DFT results

When vanadium on W's site in free-standing monolayer WS2 (2H) under 2% biaxial compression is calculated with HSE06 (remark: a hybrid suits the metal reservoir poorly; not checked against measurements), the formation energy when neutral (from bcc V and bcc W) is 0.06 eV.
When Ti atom adsorbed on the surface of a freestanding 1T-PtSe2 monolayer is calculated with HSE06 (remark: the same atoms are lower as another defect; a hybrid suits the metal reservoir poorly; not checked against measurements), the formation energy when neutral (from hcp Ti) is -0.12 eV.
We ran r²SCAN+rVV10 on Re on Mo's site beside O on S's site in free-standing monolayer 2H-MoS2 (remark: a lower bound, as the guest's own compounds aren't counted; not checked against measurements) and found that its formation energy when neutral (Mo-rich, with Re from hcp Re and O from O2 gas) is -0.67 eV and its formation energy when neutral (S-rich, with Re from hcp Re and O from O2 gas) is -2.06 eV.
We ran rev-vdW-DF2 on the in-layer H interstitial in free-standing InSe monolayer (remark: not checked against measurements) and found that its formation energy when neutral (from H2 gas) is 1.51 eV.